According to r2SCAN+rVV10, the reaction O-H* + Ge(OEt)4 → O-Ge(OEt)3* + EtOH (first ligand exchange) on hydroxylated α-phase Al₂O₃(0001) at 15.3 bridging OH per nm² (in-plane supercell area of 1.37 nm²) has a length of the new Ge-O bond in the product of 1.73 Å.